{"formula": "CaAuAs", "sg": "P-6m2", "case": "-1.2% uniaxial strain along [1-100]", "xc": "MACE-MPA-0 (machine-learned potential)", "energy relative to the unstrained cell [meV/atom]": 0.952, "uniaxial stress, positive in tension [GPa]": -1.111}
{"formula": "Co2Cu4Al", "sg": "C2/m", "case": "-3% biaxial strain in the (001) plane", "xc": "PET-OMat-S (machine-learned potential)", "energy relative to the unstrained cell [meV/atom]": 15.67, "mean in-plane stress, positive in tension [GPa]": -6.909}
{"formula": "Zr3NiO", "sg": "Cmcm", "case": "(010)-plane biaxial strain: +2.25%, cell clamped out of plane", "xc": "DFT-PBEsol", "energy relative to the unstrained cell [meV/atom]": 17.88, "mean in-plane stress, positive in tension [GPa]": 7.908}
{"formula": "Nb2VN3", "sg": "R32", "case": "+1.6% strain applied along the [1-100] axis", "xc": "PET-MAD-S 1.6 (machine-learned potential)", "energy relative to the unstrained cell [meV/atom]": 3.871, "uniaxial stress, positive in tension [GPa]": 7.449}
{"formula": "Ni2AgCu2Al5", "sg": "C2/m", "case": "-1.2% (010) biaxial strain", "xc": "EAM (force field)", "remark": "doubtful: it relaxed to a cell whose proportions differ from the given one's by over 8%", "energy relative to the unstrained cell [meV/atom]": 1.457, "mean in-plane stress, positive in tension [GPa]": -1.248}
{"formula": "PdCoNiAuIn6", "sg": "Pm", "case": "(001)-plane biaxial strain: +3%, cell clamped out of plane", "xc": "DFT-r2SCAN", "remark": "doubtful", "energy relative to the unstrained cell [meV/atom]": 23.51}
{"formula": "brownmillerite-type Sr2In2O5", "case": "+0.8% (100) biaxial strain", "xc": "DFT-PBEsol", "energy relative to the unstrained cell [meV/atom]": 0.877, "mean in-plane stress, positive in tension [GPa]": 1.281}
{"formula": "delta-AuSn", "sg": "P63/mmc", "case": "+2% biaxial strain in the (0001) plane", "xc": "CHGNet 0.3.0 (machine-learned potential)", "energy relative to the unstrained cell [meV/atom]": 2.611, "mean in-plane stress, positive in tension [GPa]": 0.885}